Within PET-OMat-S (machine-learned potential), As-site Ge in Ga₃AsSb₂ (P3m1, no. 156) (1 in 4) is found to have a substitution energy of 0.6 eV.